## wurtzite gallium nitride [#186], As_N–Sc_Ga, charge +2, spin 1, about Cs symmetry, nucleus: N with 4 Ga at 1.91 to 1.97 Å, 3.24 Å from the atom with the most spin, mean of 2 alike
hybrid DFT (HSE06) results
principal ¹⁴N hyperfine value (smallest in size): 0.75 MHz
principal ¹⁴N hyperfine value (middle in size): 0.93 MHz
principal ¹⁴N hyperfine value (largest in size): 8.41 MHz
core-polarization part of the isotropic ¹⁴N hyperfine coupling: -2.61 MHz

## RuOF₄ on the (0001) surface of ruthenium precovered with 4.9 C₂H₅ species per nm², 1.02 nm² cell
rev-vdW-DF2 results
remark: the layer has a lower arrangement that the search missed; the search may have missed a lower arrangement of the layer
net Bader charge on the adsorbate: -2.01 e
work function change on adsorption: 1.23 eV
highest harmonic wavenumber of the adsorbate: 547 cm-1

## Ga₂O₃ in the amorphous phase, O atom (bonded to 3 Ga; to 4 Ga without the defect; 3.26 Å from the defect) at an O vacancy (charge +2; the missing O was bonded to 3 Ga; nearest metals Ga at 1.6 Å, Ga at 2.1 Å, Ga at 2.2 Å, Ga at 3.1 Å and Ga at 3.3 Å)
DFT (r2SCAN) results
remark: such values missed their lab check; a learned potential made the glass; includes a lasting rearrangement of the glass
quadrupole coupling C_Q of ¹⁷O: -3.43 MHz
field-gradient asymmetry η: 0.10

## iridium (Ir) [#225], cleavage through a sheet of Sc on Ir sites in the (111) plane, 3.91 Sc per nm² or 1 per 4 primitive cells of the plane, neutral cell, cut between atomic planes 2.22 Å apart
DFT (r2SCAN) results
rigid separation energy (rigidly separated, far apart): 5.159 J/m²

## ZnSe (F-43m) with Li on 6.25% of the Zn sites (1.4×10²¹ cm⁻³), periodic array of neutral dopants, at the undoped r2SCAN lattice, no spin-orbit coupling
LAK on r2SCAN geometries results
remark: the same calculation in HSE06 missed its lab check
calculated change in the band gap (undoped host with as many holes in jellium): 0.025 eV
rise of the absorption edge (undoped host with as many holes in jellium): 0.437 eV
optical effective mass (undoped host with as many holes in jellium): 0.747 m_e
unscreened plasma energy (undoped host with as many holes in jellium): 1.59 eV

## α-aluminum oxide [#167], C_Al–Va_Al, charge +3, C3 symmetry, local vibrational mode: the 2nd highest of 2, mostly of atoms other than the defect's C
HSE06 at r2SCAN's lattice results
remark: its lab check passed, but had no case like this; the ground state's spin is unsure
harmonic wavenumber: 1120 cm-1

## silicon (Si) [#227], ordered alloy with N on 1 of 16 Si sites, neutral Si15N cell of symmetry R3m, in tension along [111], other stresses relaxed
DFT (PBEsol) results
remark: the cell distorts with no load, and only one orientation of that was followed
true tensile stress (at 1% tensile strain): 1.15 GPa
true tensile stress (at 2.5% tensile strain): 3.07 GPa
true tensile stress (at 5% tensile strain): 6.25 GPa
true tensile stress (at 7.5% tensile strain): 9.24 GPa
true tensile stress (at 10% tensile strain): 11.9 GPa
true tensile stress (at 12.5% tensile strain): 14.1 GPa

## boron nitride (BN) [#216], Be_B–Va_B, in its lowest form at each charge
DFT (r2SCAN) results
remark: the pair may not be bound; not checked against measurements
relaxation volume (charge -2, Fermi level at the valence band top): 4.8 Å³
relaxation volume (charge -2, Fermi level at the conduction band bottom): 3.7 Å³
slope of the formation energy with tensile biaxial strain in the (001) plane (charge -2, Fermi level at the valence band top, minimum over orientations): -225 meV/%
slope of the formation energy with tensile biaxial strain in the (001) plane (charge -2, Fermi level at the valence band top, maximum over orientations): -119 meV/%
slope of the formation energy with tensile strain under uniaxial stress along [110] (charge -2, Fermi level at the valence band top, minimum over orientations): -147 meV/%
slope of the formation energy with tensile strain under uniaxial stress along [110] (charge -2, Fermi level at the valence band top, maximum over orientations): -48 meV/%

## amorphous SiO2 with 4.1 OH per nm², band of the Si-O stretch of OH bonded to Si (mixed with the motion of the slab's own bonds; the lower in wavenumber of 2 such; one mode per cell) at the reacting site before the step O-H* + O-HfI3* → (O)2HfI2* + HI (earlier: HfI4 binds at O-H and loses I as HI), 1.5 nm² cell
DFT (PBEsol) results
remark: not checked against measurements; one small patch, and a learned potential made the glass; rough, from few k-points
infrared intensity (per cell, summed over both in-plane directions): 170 km/mol

## α-Si3N4 [P31c], interstitial Al
DFT (r2SCAN) results
Bader charge of the Al atom (defect charge -5): 2.52 e

## a Si vacancy with added 3 H near the interface of amorphous SiO2 on amorphous InGaZnO4, 1.8 Å into the amorphous SiO2 from interface 1
hybrid DFT (HSE06) results
remark: one site in one model; this method missed its lab check
isotropic O-17 hyperfine coupling of the atom with the most spin (charge state +2): -54.4 MHz

## 4H-SiC with a nitrided SiO₂ dielectric on its polar faces, Si atom (bonded to 4 C at 1.79 to 1.96 Å; 1.8 Å from the defect's centre; 1.4 Å into the 4H-SiC from the interface at the C face (000-1) of 4H-SiC) at a C dangling bond (backed by three Si) (charge -1; 0.9 Å into the 4H-SiC from the interface at the C face (000-1) of 4H-SiC) in a stack
HSE06 ΔSCF results
remark: atoms' shifts narrowly missed their lab check; one small model of the interface; the frozen core made Si's shifts 12% too large in test molecules
core-level Si 2p binding-energy shift (relative to the mean line inside the 4H-SiC without the defect): -0.68 eV

## monoclinic ZrO2 [P21/c], Ta on Zr's site next to interstitial O, charge 0, spin 1/2, about C1 symmetry, nucleus: Ta with 7 O at 1.94 to 2.31 Å, part of the defect, 3.73 Å from the atom with the most spin
hybrid DFT (HSE06) results
remark: transition-metal guests' couplings missed their lab check; this charge is never the stable one; the PAW potential made test molecules' isotropic parts too large; the isotropic part lacks core polarization; in a test radical the isotropic part was over 25% off the all-electron value
isotropic ¹⁸¹Ta hyperfine coupling a: -0.68 MHz

## interstitial H in amorphous In-Sn oxide (In:Sn = 9:1), 153-atom sample no. 6, Fermi level at the conduction band minimum, against ½H2
HISS results
remark: a learned potential made the glass; the activation energy is too high, to judge by measurements on In-Ga-Zn oxides
lowest formation energy plus long-range migration barrier (charge +1): 0.03 eV

## surface reaction Si(CH₃)₃* → Si(CH₃)₂* + CH₃* on η2 CuAl(001) (Al/Cu termination, b < c < a setting)
harmonic transition-state theory on RPBE//rev-vdW-DF2 results
log10 of the forward rate constant in s⁻¹ (200 °C): 2.3
log10 of the forward rate constant in s⁻¹ (300 °C): 4.1
log10 of the forward rate constant in s⁻¹ (400 °C): 5.4
log10 of the backward rate constant in s⁻¹ (300 °C, per site at unit coverages): 3.1

## TS of the ligand exchange SiHCl(CH₃)₂(g) + SiH₄(g) → SiH₂ClCH₃(g) + SiH₃CH₃(g), singlet path
ωB97X-D3(BJ) results
Si-C distance (breaking bond): 2.11 Å
Si-C Mayer bond order (breaking bond): 0.59
Si-H distance (breaking bond): 1.76 Å
Si-H Mayer bond order (breaking bond): 0.38
Si-H distance (forming bond): 1.63 Å
Si-H Mayer bond order (forming bond): 0.52